Within ωB97X-D3(BJ), gaseous HfH(NMe2)3⁺ (doublet, cation of: tris(dimethylamido)hydridohafnium) is found to have a Hf-H distance (center to ligand) of 1.869 Å, a shortest Hf-N distance (center to ligand) of 1.983 Å, a longest Hf-N distance (center to ligand) of 2.205 Å, a smallest H-Hf-N angle of 105 degrees, a largest H-Hf-N angle of 117 degrees and a smallest N-Hf-N angle of 95 degrees.